First-principles data

BaAgBiTe3 in P2_1/m, conduction-band electrons by r2SCAN+SOC (remark: The undoped crystal's own electrons and holes change the coefficient by 10 μV/K or more up to 10¹⁹ per cm³ at 600 K and up to 10²⁰ at 900 K, and the second set's often at heavier doping and lower temperature too. Those values hang on the gap, and on giving electrons and holes the same relaxation time. r2SCAN usually makes a gap too narrow. HSE06 gives these bands a gap of 0.54 eV) → largest ratio of power factor to scattering time at room temperature 6.2 ×10¹⁰ W/(m K² s), largest ratio of power factor to scattering time at 600 K 11 ×10¹⁰ W/(m K² s), largest ratio of power factor to scattering time at 900 K 13 ×10¹⁰ W/(m K² s)